Computed values

Within PBEsol (partly with r2SCAN force constants) + T-matrix and Boltzmann transport, Sn_C in 3C-silicon carbide in F4̄3m, no. 216 (RTA at 300 K, q = +3, S = 3/2, n_def = 1×10²⁰ cm⁻³, without phonon–carrier scattering) (remark: the same calculation in r2SCAN missed its lab check on dopants that give free carriers; the defect's scattering is probably a little low; leaves out scattering by the defect's spin or reorientation; may not be converged in the phonon mesh; from a small supercell, whose images affect the defect strongly) is found to have a frequency below which phonons carry 50% of the heat of 4.5 THz and a phonon mean free path at 50% cumulative thermal conductivity of 170 nm. Within HSE06 (partly with r2SCAN force constants) + T-matrix and Boltzmann transport, Cᵢ in zinc-blende GeSi (ordered model, q = +1, S = 1/2, without phonon-carrier scattering, n_def = 1×10²⁰ cm⁻³, T = 300 K, within the RTA) (remark: the same calculation in r2SCAN missed its lab check on dopants that give free carriers; leaves out scattering by the defect's spin or reorientation; from a small supercell, whose images affect the defect strongly; the real, disordered material conducts heat much less well) is found to have a frequency below which phonons carry 50% of the heat of 1.4 THz and a phonon mean free path at 50% cumulative thermal conductivity of 790 nm. Ir_Zn in ZnInGaO₄ (indium gallium zinc oxide) in R3m, no. 160 (modeled as ordered, q = +3 defects at 1E20/cm³, 300 K, single-mode relaxation-time approximation, no phonon scattering by electrons or holes) was studied in HSE06 (partly with r2SCAN force constants) + T-matrix and Boltzmann transport (remark: the same calculation in r2SCAN missed its lab check on dopants that give free carriers; the defect's scattering is probably a little low; the real, disordered material conducts heat much less well), where its frequency below which phonons carry 50% of the heat equals 1.3 THz and its phonon mean free path at 50% cumulative thermal conductivity equals 250 nm. Within HSE06 (partly with r2SCAN force constants) + T-matrix and Boltzmann transport, As_Si in beta-silicon nitride in P6₃/m, no. 176 (charge state -3, off-site As (interstitial–vacancy-like), free-carrier scattering neglected, defect concentration 1×10²⁰ cm⁻³, 300 K, RTA) (remark: the same calculation in r2SCAN missed its lab check on dopants that give free carriers; the defect's scattering is probably a little low; this method makes the pure crystal's conductivity far too high) is found to have a frequency below which phonons carry 50% of the heat of 2.5 THz and a phonon mean free path at 50% cumulative thermal conductivity of 280 nm. Znᵢ in α-gallium oxide in R3̄c, no. 167 (charge state +2, free-carrier scattering neglected, defect concentration 1 × 10²⁰ cm⁻³, T = 300 K, RTA) was studied in HSE06 (partly with r2SCAN force constants) + T-matrix and Boltzmann transport (remark: the same calculation in r2SCAN missed its lab check on dopants that give free carriers; the defect's scattering is probably a little low), where its frequency below which phonons carry 50% of the heat equals 2.3 THz and its phonon mean free path at 50% cumulative thermal conductivity equals 53 nm. Within PBEsol (partly with r2SCAN force constants) + T-matrix and Boltzmann transport, Feᵢ in wurtzite gallium nitride (RTA at 300 K, q = +1, S = 3/2, n_def = 1×10²⁰ cm⁻³, without phonon–carrier scattering) (remark: the same calculation in r2SCAN missed its lab check on dopants that give free carriers; the defect's scattering is probably a little low; leaves out scattering by the defect's spin or reorientation) is found to have a frequency below which phonons carry 50% of the heat of 1.8 THz and a phonon mean free path at 50% cumulative thermal conductivity of 770 nm. Within HSE06 (partly with r2SCAN force constants) + T-matrix and Boltzmann transport, Cl_As in cubic boron arsenide (charge state +2, free-carrier scattering neglected, defect concentration 1 × 10²⁰ cm⁻³, T = 300 K, RTA) (remark: the same calculation in r2SCAN missed its lab check on dopants that give free carriers; from a small supercell, whose images affect the defect strongly; rough, as an atom is too loosely held to be harmonic) is found to have a frequency below which phonons carry 50% of the heat of 4.5 THz and a phonon mean free path at 50% cumulative thermal conductivity of 68 nm. Naᵢ in diamond (carbon) (charge state -1, free-carrier scattering neglected, defect concentration 1 × 10²⁰ cm⁻³, T = 300 K, RTA) was studied in r2SCAN + T-matrix and Boltzmann transport (remark: this method missed its lab check on dopants that give free carriers), where its frequency below which phonons carry 50% of the heat equals 3.7 THz and its phonon mean free path at 50% cumulative thermal conductivity equals 2700 nm.